First-principles data

| compound | symmetry | system | theory | remark | result |
|---|---|---|---|---|---|
| Fe₃Ni₂ | I4/mmm | (110) slab, 7.1 Å thick | PBE | - | work function 4.50 eV |
| SnSSe | Cm | sheet, 1 layer | PBE+D3(BJ) | doubtful | mean electron mass 0.35 electron masses |
| RbTlSnF6 | P3m1 | (11-20) surface, 12.4 Å film | PBE | - | calculated smallest direct gap 4.888 eV |
| PtNiSi₂ | - | (110) film, approx. thickness 9 Å, Ir instead of the outermost Ni | PBEsol | - | mean distance to the nearest neighbour 2.352 Å; height between the outermost atoms 7.236 Å; distance from a replaced site to the nearest atom of the rest of the film 2.347 Å |